First-principles data

At the r2SCAN shifted to the HSE06 gap level, AgF6HgIn (P4_2nm) shows a refractive index for 589 nm light polarised normal to the c axis of 1.65 and a n (E ∥ c, λ = 589 nm) of 1.66. According to r2SCAN+rVV10 shifted to the HSE06 gap, BrCuTe2 (P2_1/c) has a refractive index (589 nm, nearly ⊥ ab plane) of 3.51, an index of refraction for b-polarized light (589 nm) of 3.69 and a n (λ = 589 nm, E at 3° to a) of 3.88. According to r2SCAN+rVV10 shifted to the HSE06 gap, Ba3S9U2V (P-3m1) has a refractive index for 589 nm light polarised normal to the c axis of 2.60 and a n (E ∥ c, λ = 589 nm) of 2.17. At the r2SCAN shifted to the HSE06 gap level, AgAuO2 (P2_1/c) shows an index of refraction for b-polarized light (589 nm) of 2.77, a n (λ = 589 nm, E at 37° to a) of 2.84 and an index of refraction at 589 nm for light polarized 23° from the c-axis of 3.92. At the r2SCAN+rVV10 shifted to the HSE06 gap level, Br8Ca3Pu (R-3m) shows a refractive index for 589 nm light polarised normal to the c axis of 1.96 and a n (E ∥ c, λ = 589 nm) of 1.76. At the r2SCAN+U shifted to the HSE06 gap level, Ba2MgMo4O22Se4 (P1) shows an index of refraction at 589 nm for light polarized 42° from the c-axis of 2.11, a refractive index at 589 nm for light polarized at 15° to b of 2.12 and a n (λ = 589 nm, E at 10° to a) of 2.16. According to r2SCAN shifted to the HSE06 gap, Cu2GaHoO7Sr2 (Ima2) has a refractive index at 589 nm for light polarized along a of 1.93, an index of refraction for b-polarized light (589 nm) of 2.37 and a n (E ∥ c, λ = 589 nm) of 2.35. According to r2SCAN+U shifted to the HSE06 gap, Ca2Mn3O8 (C2/m) has a n(589 nm) for E ⊥ bc of 2.17, a n (E ∥ c, λ = 589 nm) of 2.33 and an index of refraction for b-polarized light (589 nm) of 2.37.